Calculated properties

Compound, Space group, Theory, Remark, Formation energy per atom [eV atom⁻¹]
CuPS3, P-1, PET-MAD-S 1.6 (machine-learned potential), -, -0.17
CaPbTe2, P4/mmm, SG4, -, -0.97
Ni2Te3, R-3, GGA-PBEsol, -, -0.25
AgAlCu2, P4/mmm, MACE-MPA-0 (machine-learned potential), -, -0.07
C2La2Mg, I4/mmm, MACE-MPA-0 (machine-learned potential), -, 0.07
Sn3As2Se6, P-31m, MACE-MPA-0 (machine-learned potential), -, -0.24
Ag3Au2, R-3m, MS-PBEl, -, -0.04
Ge7Sn, P-43m, r²SCAN, -, 0.03
Rh7Co, Fm-3m, optB86b-vdW, not the ground state, 0.03
C2NbSi, Pmc2_1, r²SCAN, -, -0.02
Si4V, Im-3m, HSE, doubtful: it includes the strain energy of another functional's geometry, 0.05
Hf3PtS7Se, P3m1, HSE06+D3(BJ), -, -1.49
As4Ca3In2, C2/m, r²SCAN, -, -0.93
Al8MoTi3, Cm, r²SCAN, -, -0.42
Li5NaO6, R32, GGA-PBEsol, -, -1.32
Ba2Ca2LiZn, Amm2, BEEF-vdW, doubtful: it includes the strain energy of another functional's geometry, -0.08